First-principles data

formula, symmetry, case, functional, calculated E_g^dir [eV], measured
BaSrZr2O6, "Cmcm, #63", (001) in-plane biaxial strain of -0.8%, mBJ, 4.384, -
Hf2ZrS6, P-3m1, -, r²SCAN+D3(BJ), 1.828, -
SrSc2TiO6, "R3, #146", -, DFT-HSE06, 5.189, -
Mg2SiO4, "Fd-3m, #227", under uniaxial strain of -0.8% in the [110] direction, HSE06@PBE, 6.986, "unstrained Mg2SiO4 (forsterite, Pnma): band gap = 8.8 eV (298 K, approximate value)"